Computed values

HSE06+SOC gives mobile electrons in alpha-trigermanium tetranitride a S (600 K, doping 1e+18 cm⁻³) of -417 μV/K, a S (600 K, doping 1e+19 cm⁻³) of -225 μV/K and a S (600 K, doping 1e+20 cm⁻³) of -77 μV/K.